| Compound | Space group | Functional | Remark | Result |
|---|---|---|---|---|
| orthorhombic ordered Sb2Se1.5S1.5 | #26 | r²SCAN+rVV10 | - | ω_max 312 cm^-1; average phonon frequency 140 cm^-1; first-moment Debye temperature 269 K; largest frequency gap in the phonon band structure 0 cm^-1; zero-point energy (ZPE) 26.1 meV atom⁻¹; cV(298 K) 0.290 kJ/(kg K) |
| monoclinic BeAs2 | #15 | DFT-r2SCAN | - | ω_max 603 cm^-1; average phonon frequency 291 cm^-1; first-moment Debye temperature 559 K; largest frequency gap in the phonon band structure 197 cm^-1; zero-point energy (ZPE) 54.2 meV atom⁻¹; cV(298 K) 0.388 kJ/(kg K) |
| Tl3Ca2USe6 | C2/m | r²SCAN+rVV10 | may be too low, without LO-TO splitting | ω_max 226 cm^-1 |
| monoclinic BaHfGe2O7 | #5 | DFT-r2SCAN | - | ω_max 899 cm^-1; average phonon frequency 366 cm^-1; first-moment Debye temperature 702 K; largest frequency gap in the phonon band structure 158 cm^-1; zero-point energy (ZPE) 68.1 meV atom⁻¹; cV(298 K) 0.361 kJ/(kg K) |
| monoclinic UIBr3 | #12 | r²SCAN+rVV10 | - | ω_max 233 cm^-1; highest zone-center longitudinal optical phonon frequency 233 cm^-1 |
| rhombohedral Sc3In3ZrSe8 | #166 | r²SCAN+rVV10 | may be too low, without LO-TO splitting | ω_max 292 cm^-1 |
| monoclinic Y2ScAlO6 | #14 | DFT-r2SCAN | - | ω_max 721 cm^-1; highest zone-center longitudinal optical phonon frequency 721 cm^-1; average phonon frequency 372 cm^-1; first-moment Debye temperature 713 K; largest frequency gap in the phonon band structure 15 cm^-1; zero-point energy (ZPE) 69.1 meV atom⁻¹ |
| FeSb2Se4 | C2/m | r²SCAN+rVV10 | - | ω_max 241 cm^-1; highest zone-center longitudinal optical phonon frequency 241 cm^-1; average phonon frequency 122 cm^-1; first-moment Debye temperature 233 K; largest frequency gap in the phonon band structure 0 cm^-1; zero-point energy (ZPE) 22.6 meV atom⁻¹ |
| pyrochlore Lu2V2O7 | - | r²SCAN+U | - | ω_max 788 cm^-1; average phonon frequency 332 cm^-1; first-moment Debye temperature 637 K; largest frequency gap in the phonon band structure 57 cm^-1; zero-point energy (ZPE) 61.8 meV atom⁻¹; cV(298 K) 0.382 kJ/(kg K) |
| tetragonal BiCu3S4 | #121 | DFT-r2SCAN | - | ω_max 311 cm^-1; average phonon frequency 176 cm^-1; first-moment Debye temperature 338 K; largest frequency gap in the phonon band structure 64 cm^-1; zero-point energy (ZPE) 32.7 meV atom⁻¹; cV(298 K) 0.351 kJ/(kg K) |
| triclinic BiFeOTe2 | #1 | DFT-r2SCAN | has imaginary modes; may be too low, without LO-TO splitting | ω_max 495 cm^-1 |
| rhombohedral CsYbS2 | #166 | r²SCAN+rVV10 | may be too low, without LO-TO splitting | ω_max 270 cm^-1 |